## BaAgI5Br (P1)
PBEsol results
theoretical VBM–CBM gap: 0.00 eV

## YScAlN3 (P3m1), -2% uniaxial strain along [0001]
PET-OMat-S (machine-learned potential) results
κ$_l$,avg (300 K): 7.434 W/m·K
κ$_L$ (⊥ c, 300 K): 7.250 W/m·K
c-axis lattice thermal conductivity at 300 K: 7.803 W/m·K
κ$_l$,avg (300 K, no isotope scattering): 7.435 W/m·K

## Ca$_2$MgH$_6$ (P$\bar{3}$m1)
HSE06 results
theoretical density: 1.963 g/cm³
nearest-neighbor distance averaged over all atoms: 2.017 Å
unit-cell parameter a: 5.283 Å
unit cell dimension c: 3.868 Å
average nearest-neighbor distance at the 12-coordinate Ca site: 2.511 Å

## Sn2Pb2S2TeSe (Pm), +2.4% uniaxial strain along [100], other dimensions held
GW (G0W0 from PBEsol) results
theoretical smallest valence-to-conduction band gap at the same k-point: 1.349 eV

## Pt$_3$TeS$_2$Se$_3$ (Cm), -2% axial strain in the [010] direction
vdW-DF3-opt1 results
near-Fermi-level density of states (DOS, window half-width ≈ 0.2 eV): 0.134 states/eV per atom

## MgSe (P42/mnm), +0.8% biaxial strain in the (100) plane
r²SCAN results
volume: 27.4 Å^3/atom

## InGeCrF6 (P3), on the lattice of InSnCrF6
rVV10 results
net magnetic moment μ: 0.33 μB/atom

## InAl$_3$As$_2$Sb$_2$ (R3m), under an applied pressure of 3 GPa
HSE06 results
volume: 26.3 Å^3/atom

## Mg3ZnO4 (Pm)
r²SCAN results
ΔH$_f$: -2.56 eV/atom

## AgGaSiSe4 (I-4)
PET-MAD-S 1.6 (machine-learned potential) results
compression modulus: 37 GPa

## NiSi$_2$ (P4/mmm)
PET-OMat-S (machine-learned potential) results
lowest q = 0 optical phonon frequency ν$_{opt}$ (minus sign if imaginary): 169.6 cm-1

## KPtF$_6$ (R$\bar{3}$)
PBEsol results
near-Fermi-level density of states (DOS, window half-width ≈ 0.2 eV): 1.352 states/eV per atom
G$_{Hill}$: 7.83 GPa
E$_{Hill}$: 20.06 GPa
second-order elastic constant C$_{11}$: 26.74 GPa
second-order elastic constant C$_{12}$: 10.64 GPa
second-order elastic constant C$_{13}$: 7.72 GPa

## GaPV$_2$O$_8$ (C2/m), fixed AlGaV$_2$O$_8$ cell
PBEsol results
lowest q = 0 optical phonon frequency ν$_{opt}$ (minus sign if imaginary): 136.5 cm-1

## YN (P6$_3$/mmc)
PBEsol results
ΔH$_f$: -1.76 eV/atom
measured: YN (Fm-3m): formation enthalpy -301 kJ/mol (298 K)

## RuGe (Pm$\bar{3}$m)
PBEsol results
longitudinal sound velocity v$_l$ (polycrystalline): 5.721 km s⁻¹
polycrystalline transverse sound velocity: 2.790 km s⁻¹
θ$_D$ from elastic constants: 391.9 K

## IrCuAl2 (P-6m2)
HSE06 results
θ$_D$ from elastic constants: 393.1 K